Calculated properties

compound  symmetry  system  method  result
MgZr6Al  P4/mmm  manganese dopant on a magnesium site, sublattice concentration 1/4  DFT-r2SCAN  density of electronic states g(E) within roughly 0.4 eV on either side of the Fermi level 0.907 states/eV per atom; spin polarization near the Fermi level 1.41 %; maximum local spin moment 4.249 μ_B
Pd5SnGe  P4/mmm  -  BEEF-vdW  density of electronic states g(E) within roughly 0.4 eV on either side of the Fermi level 0.223 states/eV per atom